[r2SCAN on r2SCAN+rVV10 geometries] a free-standing (110) film of 6 cation layers cut from tetragonal (P42/nmc) ZrO2, indexed on a 3.6 × 3.6 × 5.2 Å cell, with 2 H2O taken up on each face per 26 Å² cell (remark: the same calculation in r2SCAN+rVV10 missed its lab check): surface energy γ (mean of both faces, relative to the crystal and free H2O at 0 K) = -0.26 J/m^2, [E(slab + n H2O) − E(bare slab) − n E(H2O)]/n = -1.758 eV
[HSE06 on r2SCAN+rVV10 geometries] freestanding (001)-oriented Hf0.5Zr0.5O2 thin film 6 cation layers thick, cut from the ferroelectric orthorhombic Pca2_1 phase, P along c, Hf and Zr ordered on alternate planes, adsorption of 1 × (Cl⁻ on the positive side, H⁺ on the negative side) per 26 Å² (remark: not checked against measurements): surface energy γ (mean of both faces, relative to the crystal and free HCl at 0 K) = 1.10 J/m^2, energy with respect to the bulk monoclinic (P21/c) phase and isolated HCl at 0 K = 369.3 meV per cation, energy of the parent bulk crystal relative to the bulk monoclinic (P21/c) phase = 67.1 meV per cation
[r2SCAN on r2SCAN+rVV10 geometries] vacuum-separated HfO2 (010) slab containing 6 cation layers and constructed from the monoclinic structure (space group P21/c), 26 Å² surface cell, 4 H2O added to each of the top and bottom faces (remark: the same calculation in r2SCAN+rVV10 missed its lab check): surface energy γ (mean of both faces, relative to the crystal and free H2O at 0 K) = -1.01 J/m^2, [E(slab + n H2O) − E(bare slab) − n E(H2O)]/n = -1.060 eV
[r2SCAN+rVV10] a free-standing (100) film of 10 cation layers cut from rutile (P42/mnm) SnO2, bare (remark: not checked against measurements): surface energy γ (mean of both faces) = 1.68 J/m^2, excess energy over the rutile-type (P42/mnm) bulk crystal = 319.3 meV per cation, size of the vacuum-level shift from one face to the other = 0.01 eV
[RPBE on rescaled PBEsol geometries] TiN in Fm-3m, (7 -1 1) surface, unreconstructed, vicinal to (100), second lowest-energy edge termination in PBEsol at midway chemical potentials, whose least coordinated atom is Ti with 3 neighbours, with 0.5 fewer N atoms per period than the crystal and its terraces would have (remark: not checked against measurements): surface energy γ (chemical potentials midway between the pure elements' limits) = 1.60 J/m^2
[PBEsol on r2SCAN+rVV10 geometries] (10-10)-cut slab of B4 (wurtzite, P63mc) GaN with 6 cationic layers and vacuum on both sides, 2 by 1 cell, each surface having taken up 1 NH3 for every 33 Å² (remark: not checked against measurements): surface energy γ (mean of both faces, relative to the crystal and free NH3 at 0 K) = 0.81 J/m^2, energy with respect to bulk wurtzite (P63mc) and gas-phase NH3 at 0 K = 139.6 meV per cation, [E(slab + n NH3) − E(bare slab) − n E(NH3)]/n = -1.977 eV
[rev-vdW-DF2] ScSi (021) surface in Cmcm, outer planes as cut: Sc/Si/Si/Sc at depths of 0.0/1.1/1.6/2.8 Å, axes: 4.0 × 9.9 × 3.7 Å (remark: not checked against measurements): surface energy γ = 2.05 J/m^2
[r2SCAN+rVV10] a free-standing (11-20) film of 10 cation layers cut from wurtzite (P63mc) ZnO, bare (remark: not checked against measurements): surface energy γ (mean of both faces) = 1.35 J/m^2, ΔE vs. bulk WZ (P63mc) = 245.1 meV per cation, size of the vacuum-level shift from one face to the other = 0.00 eV
[RPBE on rescaled PBEsol geometries] Ru in P63/mmc, (20-21) surface, unreconstructed, terrace ending in a close pair of planes, vicinal to (10-11), lowest-energy edge termination in PBEsol, whose least coordinated atom is Ru with 8 neighbours (remark: not checked against measurements): surface energy γ = 2.77 J/m^2
[one-shot HSE06 on r2SCAN+rVV10 orbitals and geometries] a free-standing (001) film of 6 cation layers cut from brookite (Pbca) TiO2, indexed on a 9.2 × 5.4 × 5.1 Å cell, in-plane lattice relaxed, with areas as cut, bare (remark: not checked against measurements): surface energy γ (mean of both faces) = 0.93 J/m^2
[optB88-vdW//rev-vdW-DF2] Si2Ti (111) surface in Fddd, outer planes as cut: Si/Ti/Ti/Si at depths of 0.0/0.3/1.3/1.6 Å, axes: 4.8 × 8.3 × 8.5 Å (remark: not checked against measurements; in this method the crystal is unstable against its neighbouring phases): surface energy γ (at mid-range chemical potentials) = 2.07 J/m^2
[LDA on rescaled PBEsol geometries] Rh in Fm-3m, (465) surface, unreconstructed, vicinal to (111) (remark: not checked against measurements): surface energy γ = 2.89 J/m^2
[RPBE//rev-vdW-DF2] Mo5Si3 (100) surface in I4/mcm, outer planes as cut: Mo2Si2/Mo2/Si2/Mo2 at depths of 0.0/0.7/1.6/2.2 Å, axes: 9.7 × 9.7 × 4.9 Å (remark: not checked against measurements): surface energy γ (at mid-range chemical potentials) = 2.76 J/m^2
[rev-vdW-DF2] Al3Ti (211) surface in I4/mmm, outer planes as cut: Al/Al/Al/Ti at depths of 0.0/0.4/0.8/1.3 Å, axes: 3.8 × 3.8 × 8.6 Å (remark: not checked against measurements): surface energy γ (at mid-range chemical potentials) = 1.71 J/m^2, surface energy γ (Al-poor limit) = 1.80 J/m^2, surface energy γ (Al-rich limit) = 1.61 J/m^2
[r2SCAN+rVV10 on rescaled PBEsol geometries] AlRu (201) surface in Pm-3m, unreconstructed, vicinal to Al-ended (100), lowest-energy edge termination in PBEsol at midway chemical potentials, whose least coordinated atom is Al with 6 neighbours, with 0.5 more Al atoms per period than the crystal and its terraces would have (remark: not checked against measurements): surface energy γ (chemical potentials midway between the pure elements' limits) = 2.22 J/m^2
[rev-vdW-DF2] CoSi (110) surface in P2_13, outer planes as cut: Si/CoSi/Co/Co at depths of 0.0/0.6/1.2/1.5 Å (remark: not checked against measurements): surface energy γ = 2.20 J/m^2
[one-shot HSE06 on r2SCAN+rVV10 orbitals and geometries] (10-10)-cut slab of B4 (wurtzite, P63mc) AlN with 6 cationic layers and vacuum on both sides, 2 by 1 cell, each surface having taken up 2 HF for every 31 Å² (remark: not checked against measurements): surface energy γ (mean of both faces, relative to the crystal and free HF at 0 K) = -1.22 J/m^2, energy with respect to bulk wurtzite (P63mc) and gas-phase HF at 0 K = -195.5 meV per cation, [E(slab + n HF) − E(bare slab) − n E(HF)]/n = -3.448 eV